First-principles data

compound; space group; case; theory; strong-absorption edge at α = 10 × 10⁴ cm⁻¹ [eV]; reflectance (589 nm) [%]; n at 589 nm; imaginary refractive index (589 nm); n at 193 nm; imaginary refractive index (193 nm)
ZrGeO4; I41/a; -; HLE17; 4.604; 13.22; 2.143; 0.000; 2.796; 0.897
NaLiSc2S4; P3m1; superlattice with 1/1 periodicity; revM11; 8.769; 9.994; 1.925; 0.000; 2.179; 0.000